Simulation summary

- bismuth iridium oxide (BiIrO4) (P2_1/c, monoclinic): r²SCANh ΔEf -0.95 eV per atom
- Lu2GeTe (I4_1/amd, tetragonal): r²SCAN+rVV10 ΔEf -1.22 eV per atom
- titanium gallium antimonide (Ti10Ga3Sb3) (P-62m, hexagonal): r²SCAN+rVV10 ΔEf -0.56 eV per atom
- manganese tin iodide (MnSnI4) (P2/c, monoclinic): r²SCAN+U+rVV10 ΔEf -0.68 eV per atom
- Ta4SeS (P4mm, tetragonal): r²SCAN+D4 ΔEf -0.61 eV per atom
- FeKH4P4O14 (P-1, triclinic): r²SCAN+rVV10 ΔEf -2.04 eV per atom
- Bi6O8S (R-3): hybrid DFT (HSE06) ΔEf -1.01 eV per atom
- calcium molybdenum oxide (Ca3MoO6) (R-3, rhombohedral): r²SCAN+rVV10 ΔEf -2.98 eV per atom
- Al72O71N24S (Cm, monoclinic): DFT (r2SCAN) ΔEf -2.75 eV per atom
- indium titanium oxide (In2Ti2O7) (C2/m, monoclinic): DFT (r2SCAN) ΔEf -2.62 eV per atom
- monoclinic thulium carbodiimide: r²SCAN+rVV10 ΔEf -1.00 eV per atom
- Tl3GeTe3 (P-1, triclinic): DFT (r2SCAN) ΔEf -0.31 eV per atom
- Zn2TeO5 (C2/c, monoclinic): DFT (r2SCAN) ΔEf -1.37 eV per atom
- defect chalcopyrite In2HgTe4 (I-4, tetragonal): r²SCAN+rVV10 ΔEf -0.38 eV per atom
- Al31GaGe16Te16 (P2, monoclinic): HSEsol ΔEf -0.26 eV per atom
- Cs2HgGeTe4 (I-42m): vdW-DF3-opt2 ΔEf -0.54 eV per atom
- strontium indium oxide (Sr2In2O5) (Pnma, orthorhombic): DFT (r2SCAN) ΔEf -2.36 eV per atom
- TiNi2Cu intermetallic (Pmmn, orthorhombic): DFT (r2SCAN) ΔEf -0.33 eV per atom
- Sc3BO6 (Cmc2_1, orthorhombic): DFT (r2SCAN) ΔEf -3.51 eV per atom
- YCI (C2/m, monoclinic): rev-vdW-DF2 ΔEf -0.95 eV per atom
- Ti12Sn3SiO32 (C2): r²SCANh ΔEf -3.02 eV per atom
- bismuth gallium niobium oxide (BiGa3Nb12O36) (Cm, monoclinic): r²SCANh ΔEf -2.63 eV per atom
- barium lanthanum iridium oxide (Ba3LaIr2O9) (P6_3/mmc, hexagonal): DFT (r2SCAN) ΔEf -2.31 eV per atom
- Hg7Cd24TaTe32 (P-42m): r²SCAN+rVV10 ΔEf -0.39 eV per atom